triclinic Cs₄H₄SeS₃O₁₆ in P1 by DFT (PBEsol) => mixing enthalpy with respect to P21/c CsHSO₄ and P21/c CsHSeO₄ 0.896 meV atom⁻¹